Calculated properties

r2SCAN predicts that Sr$_2$ZnBeF$_8$ (strontium zinc beryllium fluoride) in P2$_1$, no. 4 has a ΔH$_f$ of -3.62 eV/atom. r2SCAN gives indium(I) tetrafluoroborate in R3m, no. 160 a ΔH$_f$ of -2.71 eV/atom.